{"formula": "regular Si-Si bond with added H and OH near the interface of nitrided SiO2 on Si(001)", "case": "1.2 Å into the Si from interface 1", "xc": "TASK", "remark": "one site in one model; one charge is only metastable; a lower structure may be missing; its rebonding leaves an atom further out short of a bond; the defect moves or rebonds away from this site; the same calculation in HSE06 missed its lab check", "thermodynamic charge-state transition energy (0/-1) from the top of the silicon valence band [eV]": 2.53, "thermodynamic charge-state transition energy (0/-2) from the top of the silicon valence band [eV]": 1.98, "thermodynamic charge-state transition energy (-1/-2) from the top of the silicon valence band [eV]": 1.42}